DFT results

L10 PtZn (#123), geometry optimized at the r²SCAN level by r2SCAN with spin–orbit coupling => resistivity–mean free path product for transport along a, constant-λ approximation 13.2 ×10⁻¹⁶ Ω m², (ρ₀λ)_c, constant mean free path 8.35 ×10⁻¹⁶ Ω m², resistivity × mean free path (constant MFP, based on direction-averaged conductivity) 11.1 ×10⁻¹⁶ Ω m²
MgAg2Zn (Fm-3m) by r2SCAN with spin–orbit coupling (remark: not checked against measurements) => ρ₀λ product (constant mean free path approximation) 8.85 ×10⁻¹⁶ Ω m²
Ca5Ir (#62), relaxed using the r2SCAN functional, c the shortest axis and b the longest by HSE06 => resistivity–mean free path product for transport along a, constant-λ approximation 28.8 ×10⁻¹⁶ Ω m², (ρ₀λ)_b, constant mean free path 28.5 ×10⁻¹⁶ Ω m², (ρ₀λ)_c, constant mean free path 28.2 ×10⁻¹⁶ Ω m², resistivity × mean free path (constant MFP, based on direction-averaged conductivity) 28.5 ×10⁻¹⁶ Ω m²
Rh3Bi2S2 (#12), r²SCAN geometry, cell setting with c < b < a by r2SCAN with spin–orbit coupling => resistivity × mean free path (constant MFP, based on direction-averaged conductivity) 37.3 ×10⁻¹⁶ Ω m²
BaAu2Sb2 (#11), relaxed using the r2SCAN functional, b the shortest axis and c the longest by r2SCAN with spin–orbit coupling (remark: without dispersion, so weakly bound layers or chains may lie too far apart) => resistivity × mean free path (constant MFP, based on direction-averaged conductivity) 25.5 ×10⁻¹⁶ Ω m²
La7Rh3 (#186), geometry optimized at the r²SCAN level by HSE06 => resistivity–mean free path product for transport along a, constant-λ approximation 33.0 ×10⁻¹⁶ Ω m², (ρ₀λ)_c, constant mean free path 24.0 ×10⁻¹⁶ Ω m², resistivity × mean free path (constant MFP, based on direction-averaged conductivity) 29.3 ×10⁻¹⁶ Ω m²
Ti2InC (P63/mmc), r2SCAN structure by r2SCAN => resistivity–mean free path product for transport along a, constant-λ approximation 14.5 ×10⁻¹⁶ Ω m², (ρ₀λ)_c, constant mean free path 77.0 ×10⁻¹⁶ Ω m², resistivity × mean free path (constant MFP, based on direction-averaged conductivity) 19.8 ×10⁻¹⁶ Ω m²
PtCd (P4/mmm) by RPBE (remark: not checked against measurements) => resistivity–mean free path product for transport along a, constant-λ approximation 13.3 ×10⁻¹⁶ Ω m², (ρ₀λ)_c, constant mean free path 9.68 ×10⁻¹⁶ Ω m², ρλ averaged over directions at constant λ 11.8 ×10⁻¹⁶ Ω m²
Nb7Ru6B8 (#175), geometry optimized at the r²SCAN level by r2SCAN => resistivity–mean free path product for transport along a, constant-λ approximation 40.6 ×10⁻¹⁶ Ω m², (ρ₀λ)_c, constant mean free path 12.4 ×10⁻¹⁶ Ω m², resistivity × mean free path (constant MFP, based on direction-averaged conductivity) 23.1 ×10⁻¹⁶ Ω m²
Zr5Sb3As (#193), geometry optimized at the r²SCAN level by LAK => resistivity–mean free path product for transport along a, constant-λ approximation 21.5 ×10⁻¹⁶ Ω m², (ρ₀λ)_c, constant mean free path 13.6 ×10⁻¹⁶ Ω m², resistivity × mean free path (constant MFP, based on direction-averaged conductivity) 18.0 ×10⁻¹⁶ Ω m²
YNi3Ga2 (#191), geometry optimized at the r²SCAN level by PBEsol => resistivity–mean free path product for transport along a, constant-λ approximation 39.1 ×10⁻¹⁶ Ω m², (ρ₀λ)_c, constant mean free path 6.47 ×10⁻¹⁶ Ω m², resistivity × mean free path (constant MFP, based on direction-averaged conductivity) 14.6 ×10⁻¹⁶ Ω m²
LaIrGe3 (#107), geometry optimized at the r²SCAN level by LAK => resistivity–mean free path product for transport along a, constant-λ approximation 25.2 ×10⁻¹⁶ Ω m², (ρ₀λ)_c, constant mean free path 17.3 ×10⁻¹⁶ Ω m², resistivity × mean free path (constant MFP, based on direction-averaged conductivity) 21.8 ×10⁻¹⁶ Ω m²
Hf5Ge3 (#193), geometry optimized at the r²SCAN level by r2SCAN => resistivity–mean free path product for transport along a, constant-λ approximation 30.9 ×10⁻¹⁶ Ω m², (ρ₀λ)_c, constant mean free path 15.8 ×10⁻¹⁶ Ω m², resistivity × mean free path (constant MFP, based on direction-averaged conductivity) 23.5 ×10⁻¹⁶ Ω m²
La3Pd4Si4 (#71), r2SCAN-optimized geometry with lattice parameters a < b < c by PBEsol => resistivity–mean free path product for transport along a, constant-λ approximation 12.4 ×10⁻¹⁶ Ω m², (ρ₀λ)_b, constant mean free path 16.2 ×10⁻¹⁶ Ω m², (ρ₀λ)_c, constant mean free path 23.0 ×10⁻¹⁶ Ω m², resistivity × mean free path (constant MFP, based on direction-averaged conductivity) 16.1 ×10⁻¹⁶ Ω m²
KHg2-type SrAl2, r²SCAN geometry, a < c < b setting by HSE06 => resistivity–mean free path product for transport along a, constant-λ approximation 38.5 ×10⁻¹⁶ Ω m², (ρ₀λ)_b, constant mean free path 88.5 ×10⁻¹⁶ Ω m², (ρ₀λ)_c, constant mean free path 83.5 ×10⁻¹⁶ Ω m², resistivity × mean free path (constant MFP, based on direction-averaged conductivity) 61.0 ×10⁻¹⁶ Ω m²
Y5Pd2In4 (#55), relaxed using the r2SCAN functional, c the shortest axis and b the longest by r2SCAN => resistivity–mean free path product for transport along a, constant-λ approximation 27.9 ×10⁻¹⁶ Ω m², (ρ₀λ)_b, constant mean free path 46.5 ×10⁻¹⁶ Ω m², (ρ₀λ)_c, constant mean free path 14.8 ×10⁻¹⁶ Ω m², resistivity × mean free path (constant MFP, based on direction-averaged conductivity) 24.0 ×10⁻¹⁶ Ω m²
Heusler Ni2TiIn, geometry optimized at the r²SCAN level by HSE06 (remark: the lattice has imaginary phonons at 295 K in one or more functionals) => ρ₀λ product (constant mean free path approximation) 11.1 ×10⁻¹⁶ Ω m²
CaIn (#139), geometry optimized at the r²SCAN level by r2SCAN => resistivity–mean free path product for transport along a, constant-λ approximation 36.5 ×10⁻¹⁶ Ω m², (ρ₀λ)_c, constant mean free path 11.0 ×10⁻¹⁶ Ω m², resistivity × mean free path (constant MFP, based on direction-averaged conductivity) 20.6 ×10⁻¹⁶ Ω m²
B82-Zr2Al, geometry optimized at the r²SCAN level by HSE06 => resistivity–mean free path product for transport along a, constant-λ approximation 16.1 ×10⁻¹⁶ Ω m², (ρ₀λ)_c, constant mean free path 9.79 ×10⁻¹⁶ Ω m², resistivity × mean free path (constant MFP, based on direction-averaged conductivity) 13.3 ×10⁻¹⁶ Ω m²
ZrRu3C (#221), geometry optimized at the r²SCAN level by LAK => ρ₀λ product (constant mean free path approximation) 17.1 ×10⁻¹⁶ Ω m²
La4MgIr (#216), geometry optimized at the r²SCAN level by PBEsol => ρ₀λ product (constant mean free path approximation) 42.5 ×10⁻¹⁶ Ω m²
dhcp La (P63/mmc), r2SCAN structure by r2SCAN with spin–orbit coupling (remark: the structure isn't fully relaxed; the lattice has imaginary phonons at 295 K in one or more functionals) => resistivity–mean free path product for transport along a, constant-λ approximation 13.6 ×10⁻¹⁶ Ω m², (ρ₀λ)_c, constant mean free path 11.8 ×10⁻¹⁶ Ω m², resistivity × mean free path (constant MFP, based on direction-averaged conductivity) 12.9 ×10⁻¹⁶ Ω m²
Sn4P3 (#166), geometry optimized at the r²SCAN level by r2SCAN with spin–orbit coupling => resistivity–mean free path product for transport along a, constant-λ approximation 17.2 ×10⁻¹⁶ Ω m², (ρ₀λ)_c, constant mean free path 32.0 ×10⁻¹⁶ Ω m², resistivity × mean free path (constant MFP, based on direction-averaged conductivity) 20.3 ×10⁻¹⁶ Ω m²
D019 MgCd3, geometry optimized at the r²SCAN level by r2SCAN with spin–orbit coupling => resistivity–mean free path product for transport along a, constant-λ approximation 13.2 ×10⁻¹⁶ Ω m², (ρ₀λ)_c, constant mean free path 12.6 ×10⁻¹⁶ Ω m², resistivity × mean free path (constant MFP, based on direction-averaged conductivity) 13.0 ×10⁻¹⁶ Ω m²
NiGa5 (#140), geometry optimized at the r²SCAN level by r2SCAN => resistivity–mean free path product for transport along a, constant-λ approximation 28.0 ×10⁻¹⁶ Ω m², (ρ₀λ)_c, constant mean free path 10.8 ×10⁻¹⁶ Ω m², resistivity × mean free path (constant MFP, based on direction-averaged conductivity) 18.3 ×10⁻¹⁶ Ω m²
Y3AlC (#221), geometry optimized at the r²SCAN level by LAK (remark: its Fermi surface is small, so slight doping could change this greatly) => ρ₀λ product (constant mean free path approximation) 201 ×10⁻¹⁶ Ω m²
bcc V by r2SCAN with spin–orbit coupling (remark: not checked against measurements) => ρ₀λ product (constant mean free path approximation) 3.52 ×10⁻¹⁶ Ω m²
Cu3Au-type TiIr3 by r2SCAN (remark: not checked against measurements) => ρ₀λ product (constant mean free path approximation) 8.04 ×10⁻¹⁶ Ω m²
Ba3Cd2Sb4 (#12), r2SCAN-optimized geometry with lattice parameters b < c < a by r2SCAN with spin–orbit coupling (remark: without dispersion, so weakly bound layers or chains may lie too far apart; its Fermi surface is small, so slight doping could change this greatly) => resistivity × mean free path (constant MFP, based on direction-averaged conductivity) 218 ×10⁻¹⁶ Ω m²
LaAuSn (#186), geometry optimized at the r²SCAN level by LAK (remark: its Fermi surface is small, so slight doping could change this greatly) => resistivity–mean free path product for transport along a, constant-λ approximation 206 ×10⁻¹⁶ Ω m², (ρ₀λ)_c, constant mean free path 315 ×10⁻¹⁶ Ω m², resistivity × mean free path (constant MFP, based on direction-averaged conductivity) 233 ×10⁻¹⁶ Ω m²
LaPdGa6 (#123), geometry optimized at the r²SCAN level by LAK => resistivity–mean free path product for transport along a, constant-λ approximation 14.9 ×10⁻¹⁶ Ω m², (ρ₀λ)_c, constant mean free path 33.0 ×10⁻¹⁶ Ω m², resistivity × mean free path (constant MFP, based on direction-averaged conductivity) 18.2 ×10⁻¹⁶ Ω m²
OsSi2 (#12), r2SCAN-optimized geometry with lattice parameters b < c < a by LAK (remark: its Fermi surface is small, so slight doping could change this greatly; it has a gap, or nearly one, in some functional, so may be no metal) => resistivity × mean free path (constant MFP, based on direction-averaged conductivity) 193 ×10⁻¹⁶ Ω m²